First-principles data

Within r²SCAN+rVV10, Ba2Bi (No. 139) is found to have a ρ of 6.04 g/cm^3, an energy relative to the most stable decomposition products of 20 meV/atom, an atomization energy per atom of 3.34 eV/atom and a Fermi-level density of states of 0.41 per eV per atom.
Experimentally, Na2BeSi2O6 (chkalovite, Fdd2) has a density of 2.662 g/cm³ (measured specific gravity). Within r2SCAN meta-GGA, Na2BeSi2O6 (No. 121) is found to have a ρ of 2.02 g/cm^3 and an atomization energy per atom of 5.69 eV/atom.
Experiment gives SiS2 (Ibam) a cohesive energy of 4.21 eV per atom (heats of formation). Experiment gives SiS2 (orthorhombic, Ibam) a density of 2.02 g/cm³. Within r2SCAN meta-GGA, SiS2 (No. 33) is found to have a ρ of 2.30 g/cm^3, an energy relative to the most stable decomposition products of 49 meV/atom and an atomization energy per atom of 4.24 eV/atom.
Within r²SCAN+rVV10, AcBiTe (No. 11) is found to have a ρ of 8.84 g/cm^3, an energy relative to the most stable decomposition products of -100 meV/atom, an atomization energy per atom of 4.40 eV/atom and a Fermi-level density of states of 0.01 per eV per atom.